Calculated properties

Ir (iridium) (Fm$\bar{3}$m), Ir-site W impurity at the 60° dislocation (b = 1/2⟨110⟩), slip vector 1/2⟨110⟩ on (111), line sense along ⟨110⟩, one defect per 8.1 Å of dislocation length
functional: GGA-PBEsol
distance of its best site from the core's centre: 2.1 Å

Nb (niobium metal) (Im$\bar{3}$m), manganese replacing niobium at the pure edge (1/2)⟨111⟩ dislocation, slip vector 1/2⟨111⟩ on (110), line sense along ⟨112⟩, one defect per 8.0 Å of dislocation length
functional: GGA-PBEsol
distance of its best site from the core's centre: 0.9 Å